{"formula": "Mg₃NiO₄", "sg": "#166", "xc": "r2SCAN+U", "ΔE_f [eV/atom]": -2.60}